DFT results

1. orthorhombic titanium monosilicide (TiSi) [Pnma], vacancy-mediated Co diffusion, replacing titanium, paired with a titanium vacancy, with b < c < a: optB86b-vdW on r2SCAN geometries (remark: the same calculation in r2SCAN missed its lab check) Ea for diffusion at constant cv 2.73 eV
2. tetragonal molybdenum disilicide (MoSi2) [I4/mmm], vacancy-mediated Ca diffusion, replacing silicon, with a silicon-site vacancy as its partner: PBEsol on r2SCAN geometries (remark: the same calculation in r2SCAN missed its lab check; may not be converged with the cell's size) Ea for diffusion at constant cv 0.30 eV
3. cubic OsAl [Pm-3m], vacancy-mediated Mo diffusion, replacing aluminum, with an aluminum-site vacancy as its partner: optB86b-vdW on r2SCAN geometries (remark: the same calculation in r2SCAN missed its lab check) Ea for diffusion at constant cv 4.65 eV
4. cubic IrAl [Pm-3m], vacancy-mediated Ge diffusion, replacing iridium, with an iridium-site vacancy as its partner: DFT (r2SCAN) (remark: this method missed its lab check; the ideal crystal is unstable in this method; an upper bound) Ea for diffusion at constant cv 4.57 eV
5. Ti2AlN [P63/mmc], Ga migration by the vacancy mechanism, on Al's site, paired with a vacancy of Al: RPBE on r2SCAN geometries (remark: the same calculation in r2SCAN missed its lab check) Ea for diffusion at constant cv 0.64 eV
6. hexagonal niobium mononitride (NbN) [P-6m2], vacancy-mediated Ga diffusion, replacing nitrogen, with a nitrogen-site vacancy as its partner: PBEsol on r2SCAN geometries (remark: the same calculation in r2SCAN missed its lab check) Ea for diffusion at constant cv 2.65 eV
7. orthorhombic nickel monosilicide (NiSi) [Pnma], vacancy-mediated Ir diffusion, Ni-substitutional, in a pair with V_Ni, axes chosen so that c > a > b: optB86b-vdW on r2SCAN geometries (remark: the same calculation in r2SCAN missed its lab check) Ea for diffusion at constant cv 2.69 eV
8. tetragonal iridium dioxide (IrO2) [P4_2/mnm], vacancy-mediated Zn diffusion, replacing iridium, with an iridium-site vacancy as its partner: optB86b-vdW on r2SCAN geometries (remark: the same calculation in r2SCAN missed its lab check; a structure wasn't relaxed in its final electronic state) Ea for diffusion at constant cv 4.02 eV
9. tetragonal dititanium nitride (Ti2N) [P4_2/mnm], vacancy-mediated Zr diffusion, replacing titanium, with a titanium-site vacancy as its partner: optB86b-vdW on r2SCAN geometries (remark: the same calculation in r2SCAN missed its lab check) Ea for diffusion at constant cv 2.12 eV
10. hexagonal tantalum mononitride (TaN) [P-62m], vacancy-mediated Co diffusion, replacing tantalum, with a tantalum-site vacancy as its partner: PBEsol on r2SCAN geometries (remark: the same calculation in r2SCAN missed its lab check; may not be converged with the cell's size; a lower path may be missing) Ea for diffusion at constant cv 3.71 eV
11. RuSi [Pm-3m], Ca migration by the vacancy mechanism, on Si's site, paired with a vacancy of Si: optB86b-vdW on r2SCAN geometries (remark: the same calculation in r2SCAN missed its lab check; may not be converged with the cell's size) Ea for diffusion at constant cv 2.47 eV
12. hexagonal pentatitanium trisilicide (Ti5Si3) [P6_3/mcm], vacancy-mediated Zr diffusion, replacing titanium, with a titanium-site vacancy as its partner: RPBE on r2SCAN geometries (remark: the same calculation in r2SCAN missed its lab check; a structure wasn't relaxed in its final electronic state) Ea for diffusion at constant cv 2.73 eV
13. hexagonal molybdenum monocarbide (MoC) [P-6m2], vacancy-mediated Be diffusion, replacing carbon, with a carbon-site vacancy as its partner: PBEsol on r2SCAN geometries (remark: the same calculation in r2SCAN missed its lab check) Ea for diffusion at constant cv 1.92 eV
14. RuAl [Pm-3m], Ir migration by the vacancy mechanism, on Ru's site, paired with a vacancy of Ru: PBEsol on r2SCAN geometries (remark: the same calculation in r2SCAN missed its lab check) Ea for diffusion at constant cv 2.69 eV
15. tetragonal Ru2Al3 [I4/mmm], vacancy-mediated Sc diffusion, replacing aluminum, with an aluminum-site vacancy as its partner: optB86b-vdW on r2SCAN geometries (remark: the same calculation in r2SCAN missed its lab check; an upper bound) Ea for diffusion at constant cv 1.08 eV
16. cubic RuTi [Pm-3m], vacancy-mediated Ni diffusion, replacing titanium, with a titanium-site vacancy as its partner: optB86b-vdW on r2SCAN geometries (remark: the same calculation in r2SCAN missed its lab check; an upper bound) Ea for diffusion at constant cv 2.85 eV
17. cubic nickel disilicide (NiSi2) [Fm-3m], vacancy-mediated Cd diffusion, replacing silicon, with a silicon-site vacancy as its partner: optB86b-vdW on r2SCAN geometries (remark: the same calculation in r2SCAN missed its lab check; an upper bound) Ea for diffusion at constant cv 1.21 eV
18. cubic rhodium aluminide (RhAl) [Pm-3m], vacancy-mediated Au diffusion, replacing aluminum, with an aluminum-site vacancy as its partner: DFT (r2SCAN) (remark: this method missed its lab check) Ea for diffusion at constant cv 2.76 eV
19. IrSi [Pnma], Cr migration by the vacancy mechanism, on Ir's site, paired with a vacancy of Ir, axes b < a < c: DFT (r2SCAN) (remark: this method missed its lab check) Ea for diffusion at constant cv 3.00 eV
20. hexagonal Ta2AlC [P6_3/mmc], vacancy-mediated Na diffusion, replacing aluminum, with an aluminum-site vacancy as its partner: DFT (r2SCAN) (remark: this method missed its lab check) Ea for diffusion at constant cv 1.01 eV
21. tetragonal Ti2CN [I4_1/amd], vacancy-mediated Ga diffusion, ordered alloy, substitutional on the Ti site, paired with a Ti vacancy: optB86b-vdW on r2SCAN geometries (remark: the same calculation in r2SCAN missed its lab check) Ea for diffusion at constant cv 4.03 eV
22. trigonal Ni2Al3 [P-3m1], vacancy-mediated Fe diffusion, replacing aluminum, with an aluminum-site vacancy as its partner: RPBE on r2SCAN geometries (remark: the same calculation in r2SCAN missed its lab check) Ea for diffusion at constant cv 0.80 eV
23. orthorhombic dinickel silicide (Ni2Si) [Pnma], vacancy-mediated Ta diffusion, Ni-substitutional, in a pair with V_Ni, axes chosen so that c > a > b: optB86b-vdW on r2SCAN geometries (remark: the same calculation in r2SCAN missed its lab check) Ea for diffusion at constant cv 1.44 eV
24. hexagonal zirconium diboride (ZrB2) [P6/mmm], vacancy-mediated Zn diffusion, replacing zirconium, with a zirconium-site vacancy as its partner: PBEsol on r2SCAN geometries (remark: the same calculation in r2SCAN missed its lab check; may not be converged with the cell's size) Ea for diffusion at constant cv 4.74 eV